## Li₃AlGeO₅ [Pna2₁, orthorhombic]
DFT-r2SCAN results
remark: signs depend on the cell's orientation
ions' part of the Pockels coefficient (r33): 1.50 pm/V
ions' part of the Pockels coefficient (r42): -0.51 pm/V
ions' part of the Pockels coefficient (r23): -0.30 pm/V
ions' part of the Pockels coefficient (r51): -0.44 pm/V
ions' part of the Pockels coefficient (r13): -0.33 pm/V

## CaCO3 [P321]
DFT-r2SCAN results
remark: signs depend on the cell's orientation
ions' part of the Pockels coefficient (r11): -0.51 pm/V
ions' part of the Pockels coefficient (r41): 0.83 pm/V

## Sr₂SnSeS₃ [Ama2, orthorhombic]
r2SCAN and r2SCAN+rVV10 results
remark: signs depend on the cell's orientation
ions' part of the Pockels coefficient (r42): 0.84 pm/V
ions' part of the Pockels coefficient (r23): 0.11 pm/V
ions' part of the Pockels coefficient (r13): -0.72 pm/V
ions' part of the Pockels coefficient (r51): 0.08 pm/V
ions' part of the Pockels coefficient (r33): 0.54 pm/V

## GaAl4P5 [Imm2]
DFT-r2SCAN results
remark: signs depend on the cell's orientation
ions' part of the Pockels coefficient (r13): 0.45 pm/V
ions' part of the Pockels coefficient (r51): 0.50 pm/V
ions' part of the Pockels coefficient (r42): -0.49 pm/V
ions' part of the Pockels coefficient (r23): -0.49 pm/V
ions' part of the Pockels coefficient (r33): -0.01 pm/V

## Cd₂ZnSe₂S [Cmc2₁, orthorhombic]
r2SCAN and r2SCAN+rVV10 results
remark: signs depend on the cell's orientation
ions' part of the Pockels coefficient (r33): 0.73 pm/V
ions' part of the Pockels coefficient (r23): -0.57 pm/V
ions' part of the Pockels coefficient (r13): -0.55 pm/V
ions' part of the Pockels coefficient (r42): -0.44 pm/V
ions' part of the Pockels coefficient (r51): -0.36 pm/V

## Cu₂SiSe₃ [Cmc2₁, orthorhombic]
DFT-r2SCAN results
remark: signs depend on the cell's orientation
ions' part of the Pockels coefficient (r33): -0.57 pm/V
ions' part of the Pockels coefficient (r51): 0.66 pm/V
ions' part of the Pockels coefficient (r13): 0.06 pm/V
ions' part of the Pockels coefficient (r42): 0.62 pm/V
ions' part of the Pockels coefficient (r23): -0.04 pm/V

## BaCaMgSbAs [Cmc2₁, orthorhombic]
r2SCAN and r2SCAN+rVV10 results
remark: signs depend on the cell's orientation
ions' part of the Pockels coefficient (r33): 1.38 pm/V
ions' part of the Pockels coefficient (r51): 0.10 pm/V
ions' part of the Pockels coefficient (r13): -0.12 pm/V
ions' part of the Pockels coefficient (r42): -0.45 pm/V
ions' part of the Pockels coefficient (r23): -0.25 pm/V

## CaZnOSe [P6₃mc, hexagonal]
DFT-r2SCAN results
remark: signs depend on the cell's orientation
ions' part of the Pockels coefficient (r33): 1.53 pm/V
ions' part of the Pockels coefficient (r51): 0.58 pm/V
ions' part of the Pockels coefficient (r13): 0.54 pm/V

## chalcopyrite AgAlS₂ [I4̄2d, tetragonal]
DFT-r2SCAN results
remark: signs depend on the cell's orientation
ions' part of the Pockels coefficient (r41): -1.14 pm/V
ions' part of the Pockels coefficient (r63): -1.15 pm/V

## K₃Nb(O₂)₄ [I4̄2m, tetragonal]
DFT-r2SCAN results
remark: signs depend on the cell's orientation
ions' part of the Pockels coefficient (r63): 2.79 pm/V
ions' part of the Pockels coefficient (r41): -0.18 pm/V

## AgAuAl₂O₄ [P6̄m2, hexagonal]
DFT-r2SCAN results
remark: signs depend on the cell's orientation
ions' part of the Pockels coefficient (r22): 0.06 pm/V

## GaPO₃Se [P1, triclinic]
DFT-r2SCAN results
remark: signs depend on the cell's orientation
ions' part of the Pockels coefficient (r53): -0.23 pm/V
ions' part of the Pockels coefficient (r31): -0.44 pm/V
ions' part of the Pockels coefficient (r62): 0.58 pm/V
ions' part of the Pockels coefficient (r21): 0.28 pm/V
ions' part of the Pockels coefficient (r13): 1.02 pm/V
ions' part of the Pockels coefficient (r63): -0.58 pm/V

## κ-Ga₂O₃ [Pna2₁, orthorhombic]
DFT-r2SCAN results
remark: signs depend on the cell's orientation
ions' part of the Pockels coefficient (r51): 0.75 pm/V
ions' part of the Pockels coefficient (r42): 0.36 pm/V
ions' part of the Pockels coefficient (r23): 0.31 pm/V
ions' part of the Pockels coefficient (r13): 0.16 pm/V
ions' part of the Pockels coefficient (r33): 0.22 pm/V

## Fe2P-type BaI₂
r2SCAN and r2SCAN+rVV10 results
remark: signs depend on the cell's orientation
ions' part of the Pockels coefficient (r11): 0.55 pm/V

## Ga₇BN₈ [Cm, monoclinic]
DFT-r2SCAN results
remark: signs depend on the cell's orientation
ions' part of the Pockels coefficient (r11): -1.07 pm/V
ions' part of the Pockels coefficient (r42): -0.54 pm/V
ions' part of the Pockels coefficient (r21): 0.66 pm/V
ions' part of the Pockels coefficient (r62): 0.57 pm/V
ions' part of the Pockels coefficient (r23): -0.41 pm/V
ions' part of the Pockels coefficient (r31): 0.55 pm/V

## AlNb3(AsO4)6 [R3]
DFT-r2SCAN results
remark: signs depend on the cell's orientation
ions' part of the Pockels coefficient (r33): 1.26 pm/V
ions' part of the Pockels coefficient (r11): 0.61 pm/V
ions' part of the Pockels coefficient (r22): -0.15 pm/V
ions' part of the Pockels coefficient (r41): -0.11 pm/V
ions' part of the Pockels coefficient (r13): 0.07 pm/V
ions' part of the Pockels coefficient (r51): 0.08 pm/V